Computed values

At the HSE06 level, the C_Si defect near the polar-face SiO2/4H-SiC interface (0.8 Å into the 4H-SiC from interface 1, the Si face, (0001), of 4H-SiC against SiO2, at a site bonded to 3 C + 1 O) (remark: one site in one model; a metastable level; includes a wider rearrangement of the stack; its depth differs with its charge; this method missed its lab check; includes rebonding) shows a fixed-geometry +1 → 0 level above the valence-band edge of 4H-SiC of 2.97 eV, a relaxation energy after the vertical transition from charge +1 to 0 of 2.82 eV and a ΔQ (+1/0) of 15.2 amu^½ Å.